DFT results

crystal	system	method	remark	result
T-phase (P42/nmc) HfO$_2$ (101) film with 5 layers of metal ions and vacuum on both sides	indexed on a 3.6 × 3.6 × 5.2 Å cell, with 1 H2O taken up on each face per 45 Å² cell	LDA on r2SCAN+rVV10 geometries	the same calculation in r2SCAN+rVV10 missed its lab check	E$_{surf}$ (mean of both faces, relative to the crystal and free H2O at 0 K) 0.72 J m-2; adsorption energy per H$_2$O relative to the bare film (negative if favorable) -2.101 eV
polar o-phase (Pca21) ZrO$_2$ (111) film with 2 layers of metal ions and vacuum on both sides	polar axis c, with 1 × (OH⁻ added on the positive face and H⁺ added on the negative face) per 46 Å² cell	r2SCAN on r2SCAN+rVV10 geometries	not checked against measurements	E$_{surf}$ (mean of both faces, relative to the crystal and free H2O at 0 K) 0.96 J m-2; relative energy (references: bulk monoclinic P21/c and free H$_2$O, 0 K) 738.0 meV per cation; energy of the parent bulk crystal relative to the bulk monoclinic (P21/c) phase 50.0 meV per cation; H$_2$O uptake energy of the bare film, normalised to the number of charge pairs placed on its faces (negative if favourable) -1.522 eV